[r2SCAN meta-GGA] hexagonal Gd2O3 (space group P-3m1), +1.6% biaxial strain in the (11-20) plane (remark: doubtful): electron effective mass = 2.85 m₀
[HSE06 hybrid DFT] AgZnGaS3 (space group Cm), +2% biaxial strain in the (001) plane, other dimensions held: average nearest-neighbour interatomic distance = 2.348 Å, distance from zinc to the closest atom in its first coordination shell = 2.331 Å, distance from Zn to its farthest first-shell neighbor = 2.450 Å